DFT results

hexagonal RhTe(10-11) on a trigonal La2O3(01-11) substrate / r²SCAN+rVV10 / shortest distance across: 2.20 Å / interface dipole: 1.40 eV
cubic HfRu(110) on a cubic ScPtSb(110) substrate / r²SCAN+rVV10 / shortest distance across: 2.71 Å / interface dipole: 0.571 eV
hexagonal YSi2(10-11) on a trigonal CaMg2As2(0001) substrate / r²SCAN+rVV10 / shortest distance across: 2.44 Å / interface dipole: 0.734 eV
Fm-3m Ag(111) on C2/c Al2Ge2O7(11-1) / r²SCAN+rVV10 / shortest distance across: 2.39 Å / interface dipole: -0.644 eV
P42/mnm IrO2(110) on Fm-3m BaTe(100) / r²SCAN+rVV10 / shortest distance across: 2.30 Å / interface dipole: 2.97 eV
monoclinic Nb2O5(100) on a trigonal SiO2(10-10) substrate / r²SCAN+rVV10 / shortest distance across: 1.64 Å
cubic Au(111) on a cubic InAs(111)A substrate / r²SCAN+rVV10 / shortest distance across: 2.44 Å / interface dipole: 0.353 eV
cubic Ag(100) on a cubic Bi4Si3O12(100) substrate, fit 4 / r²SCAN+rVV10 / shortest distance across: 2.18 Å / interface dipole: -0.264 eV
cubic Ag(100) on a hexagonal LiO(10-12) substrate, fit 2 / r²SCAN+rVV10 / shortest distance across: 2.10 Å / interface dipole: -0.927 eV
Pm-3m ZrRu(110) on I41/a SrWO4(001) / r²SCAN+rVV10 / shortest distance across: 2.05 Å / interface dipole: 1.01 eV
cubic Ag(111) on an orthorhombic Si2CN4(100) substrate / r²SCAN+rVV10 / shortest distance across: 2.30 Å / interface dipole: -0.773 eV
SiC(110) [F-43m] on a cubic C(110) substrate / r²SCAN+rVV10 / shortest distance across: 1.56 Å
orthorhombic SrRuO3(100) on a tetragonal SnO2(100) substrate / r²SCAN+rVV10 / shortest distance across: 1.91 Å / interface dipole: -1.86 eV
hexagonal SrAg5(11-21) on a cubic BN(100) substrate / r²SCAN+rVV10 / shortest distance across: 2.22 Å
tetragonal In(110) on a monoclinic Ni3Sn4(100) substrate, fit 4 / r²SCAN+rVV10 / shortest distance across: 2.51 Å
cubic TmMg(110) on an orthorhombic La2TiO5(010) substrate, fit 2 / r²SCAN+rVV10 / shortest distance across: 2.12 Å / interface dipole: 2.10 eV
orthorhombic Pd3B(010) on a monoclinic HfZrO4(10-2) [ferroelectric hafnia (210)] substrate / r²SCAN+rVV10 / shortest distance across: 2.30 Å / interface dipole: 0.599 eV
Fm-3m Cu(100) on I4/mmm Ca4As2O(001) / r²SCAN+rVV10 / shortest distance across: 2.52 Å / interface dipole: 2.11 eV
cubic Nb(110) on a cubic BaZrO3(100) substrate / r²SCAN+rVV10 / shortest distance across: 2.19 Å / interface dipole: 2.09 eV
W(110) [Im-3m] on a trigonal BaMg2Sb2(0001) substrate, fit 2 / r²SCAN+rVV10 / shortest distance across: 2.71 Å / interface dipole: 1.78 eV
cubic NbN(100) on a SiC(110) [F-43m] substrate, fit 2 / r²SCAN+rVV10 / shortest distance across: 2.33 Å / interface dipole: -2.29 eV
I4/m Ti4O5(101) on Ia-3 Mg3P2(110) / r²SCAN+rVV10 / shortest distance across: 2.22 Å / interface dipole: -0.130 eV
P63/mmc Hf(0001) on P63/mmc LiO(0001) / r²SCAN+rVV10 / shortest distance across: 1.98 Å / interface dipole: 1.66 eV
P6322 BaAl2O4(10-10) on I-42d SiO2(101) / r²SCAN+rVV10 / shortest distance across: 1.61 Å